DFT results

Ga2AlPSb2 in P3m1 was studied in MS-PBEl, where its density of states within about 0.2 eV of the Fermi energy equals 0.031 states/eV per atom. Within LDA, AgNi2VS4 in P-42m (-1.2% [110] uniaxial strain) is found to have a density of states within about 0.2 eV of the Fermi energy of 0.788 states/eV per atom, a spin polarization near the Fermi level of -52.50 % and a largest local magnetic moment (spin contribution) of 0.537 μB. Pd5AgS in P4/mmm (on the lattice of Pd5AgSe) was studied in HISS (remark: doubtful), where its density of states within about 0.2 eV of the Fermi energy equals 0.343 states/eV per atom. Within GGA-PBEsol, Co2NbSi2 in I4/mmm (+2.4% (100) biaxial strain, out-of-plane dimension fixed) is found to have a density of states within about 0.2 eV of the Fermi energy of 0.533 states/eV per atom, a strain energy of 21.93 meV atom⁻¹ and a mean in-plane stress σ_∥ (positive = tensile) of 11.05 GPa.